Calculated properties

| formula | space group | theory | result |
|---|---|---|---|
| La2Pt4In5 | Fmmm | r²SCAN | field gradient Vzz (Pt) -11.7 ×10²¹ V/m²; field gradient's asymmetry (Pt) 0.65 |
| HfZr2IrCu2Al3 | Amm2 | r²SCAN | field gradient Vzz (Ir) -13.7 ×10²¹ V/m²; field gradient's asymmetry (Ir) 0.07; quadrupole coupling size (Ir) 270 MHz; highest NQR line (Ir) 135 MHz |
| LaTa2Ir2 intermetallic | I4/mmm | r²SCAN | field gradient Vzz (Ir) -19.8 ×10²¹ V/m²; field gradient's asymmetry (Ir) 0.00; quadrupole coupling size (Ir) 391 MHz; highest NQR line (Ir) 195 MHz |
| Lu3Ir intermetallic | Pnma | r²SCAN | field gradient Vzz (Ir) 17.3 ×10²¹ V/m²; field gradient's asymmetry (Ir) 0.50; quadrupole coupling size (Ir) 342 MHz; highest NQR line (Ir) 178 MHz |
| RhIrPdPt intermetallic | R3m | r²SCAN | field gradient Vzz (Ir) 6.91 ×10²¹ V/m²; field gradient's asymmetry (Ir) 0.00; quadrupole coupling size (Ir) 136 MHz; highest NQR line (Ir) 68.2 MHz |
| calcium yttrium iridium germanide CaYIr2Ge4 | Immm | r²SCAN | field gradient Vzz (Ir) -20.5 ×10²¹ V/m²; field gradient's asymmetry (Ir) 0.31; quadrupole coupling size (Ir) 404 MHz; highest NQR line (Ir) 205 MHz |
| Zr4AuAlN2 | P-6m2 | r²SCAN | field gradient Vzz (Au) -51.2 ×10²¹ V/m²; field gradient's asymmetry (Au) 0.00; quadrupole coupling size (Au) 677 MHz; highest NQR line (Au) 338 MHz |
| mercury gallium bromide Hg2Ga2Br7 | Cm | r2SCAN+rVV10 | field gradient Vzz (Hg) -14.8 ×10²¹ V/m²; field gradient's asymmetry (Hg) 0.07; quadrupole coupling size (Hg) 139 MHz; highest NQR line (Hg) 69.5 MHz |
| LaPtZn2Al intermetallic | Imm2 | r²SCAN | field gradient Vzz (Pt) -9.04 ×10²¹ V/m²; field gradient's asymmetry (Pt) 0.79 |
| Ba2PtAg3In4 | P-4m2 | r²SCAN | field gradient Vzz (Pt) 15.1 ×10²¹ V/m²; field gradient's asymmetry (Pt) 0.00 |
| barium platinum antimonide Ba5PtSb2 | Pnma | r2SCAN+rVV10 | field gradient Vzz (Pt) -29.5 ×10²¹ V/m²; field gradient's asymmetry (Pt) 0.24; field gradient Vzz (Sb) 5.34 ×10²¹ V/m²; field gradient's asymmetry (Sb) 0.17; quadrupole coupling size (Sb) 70.1 MHz; highest NQR line (Sb) 20.9 MHz |
| LaNi4Pt intermetallic | Cmmm | r²SCAN | field gradient Vzz (Pt) -32.3 ×10²¹ V/m²; field gradient's asymmetry (Pt) 0.71 |
| Ti4Pd4Au intermetallic | I4/mmm | r²SCAN | field gradient Vzz (Au) -12.7 ×10²¹ V/m²; field gradient's asymmetry (Au) 0.00; quadrupole coupling size (Au) 168 MHz; highest NQR line (Au) 84.2 MHz |
| ReIr3 intermetallic | P6_3/mmc | r²SCAN | field gradient Vzz (Re) -2.28 ×10²¹ V/m²; quadrupole coupling size (Re) 107 MHz; highest NQR line (Re) 32.1 MHz; field gradient Vzz (Ir) 2.14 ×10²¹ V/m²; field gradient's asymmetry (Ir) 0.35 |
| IrZn2 intermetallic | P4/mmm | r²SCAN | field gradient Vzz (Ir) -32.5 ×10²¹ V/m²; field gradient's asymmetry (Ir) 0.00; quadrupole coupling size (Ir) 642 MHz; highest NQR line (Ir) 321 MHz |
| Ti4Ir2Pt3 intermetallic | C2/m | r²SCAN | field gradient Vzz (Ir) 13.1 ×10²¹ V/m²; field gradient's asymmetry (Ir) 0.46; quadrupole coupling size (Ir) 259 MHz; highest NQR line (Ir) 134 MHz |
| strontium iridium copper carbide Sr2IrCuC | P4/mmm | r²SCAN | field gradient Vzz (Ir) -92.0 ×10²¹ V/m²; field gradient's asymmetry (Ir) 0.00 |
| strontium calcium gold oxide Sr4CaAu2O8 | I4/mmm | r²SCAN | field gradient Vzz (Au) 18.5 ×10²¹ V/m²; field gradient's asymmetry (Au) 0.00; quadrupole coupling size (Au) 244 MHz; highest NQR line (Au) 122 MHz |
| cerium platinum silicide CePtSi2 | Cmcm | r²SCAN | field gradient Vzz (Pt) -2.84 ×10²¹ V/m²; field gradient's asymmetry (Pt) 0.82 |
| barium silver gold phosphide Ba2AgAuP2 | P-6m2 | r2SCAN+rVV10 | field gradient Vzz (Au) 55.2 ×10²¹ V/m²; field gradient's asymmetry (Au) 0.00; quadrupole coupling size (Au) 730 MHz; highest NQR line (Au) 365 MHz |
| LaYPdAu intermetallic | Amm2 | r²SCAN | field gradient Vzz (Au) 18.6 ×10²¹ V/m²; field gradient's asymmetry (Au) 0.11 |
| YHfPt intermetallic | P4/nmm | r²SCAN | field gradient Vzz (Hf) 6.23 ×10²¹ V/m²; quadrupole coupling size (Hf) 508 MHz; highest NQR line (Hf) 109 MHz |
| IrPt5 | Cmmm | r²SCAN | field gradient Vzz (Ir) 1.37 ×10²¹ V/m²; field gradient's asymmetry (Ir) 0.71; quadrupole coupling size (Ir) 27.0 MHz; highest NQR line (Ir) 14.6 MHz |
| Au6Zn8Sn intermetallic | R-3 | r²SCAN | field gradient Vzz (Au) -10.2 ×10²¹ V/m²; field gradient's asymmetry (Au) 0.59; quadrupole coupling size (Au) 135 MHz; highest NQR line (Au) 71.2 MHz |